AlAg2 in P2_1/m, monoclinic; PET-OMAD-S (machine-learned potential); volume: 16 Å3/atom
SrCa5O6 in C2/m; DFT-r2SCAN; volume: 14 Å3/atom